Simulation summary

transition-state theory on r²SCAN+rVV10 (no better than guessing on published processes) run on amorphous WO3 surface (4.1 OH nm⁻²) representing the native oxide on W compared with the amorphous HfO2 surface (6.7 OH nm⁻²), initial uptake of MoO2Cl2 after the inhibitor (dimethylamino)trimethylsilane (100 Pa; a layer with a one-molecule gap in each cell wherever it stays), 10 Pa precursor partial pressure (remark: this method missed its lab check on sticking probabilities; first steps on ideal surfaces, not a film's selectivity; one patch of a glass that a learned potential made; this approach missed its lab check on selectivity; uptake on oxidised W may be too low) finished: log10 of the uptake rate on oxidised W over that on HfO2 at 250 °C = -10.6